Calculated properties

| crystal | symmetry | system | method | result |
|---|---|---|---|---|
| AlCo28 | I-43m | N in an interstitial position (N(i)) | DFT-r2SCAN | N binding energy (one added atom) -0.97 eV; excess volume of the cell with one added N atom over the pristine cell 5.5 Å³; change in total magnetic moment of the cell on adding one N atom -0.16 μB |
| Pb2CoLa6(140) slab | Amm2 | - | DFT-r2SCAN | surface energy per unit area 0.71 J m-2 |